First-principles data

According to r2SCAN+U+rVV10, Mn₂NaK₃Cl₉ (space group P3̄m1) has a ρλ product along the least favorable axis of 388 ×10⁻¹⁶ Ω m² and a current spin polarisation P of 100 %.

At the r2SCAN+U level, CoCuP₂O₇ (space group P1) shows a stiffness matrix element C11 of 159 GPa, a stiffness matrix element C12 of 116 GPa, a stiffness matrix element C13 of 80.3 GPa, a stiffness matrix element C22 of 193 GPa, a stiffness matrix element C23 of 131 GPa and a stiffness matrix element C33 of 154 GPa.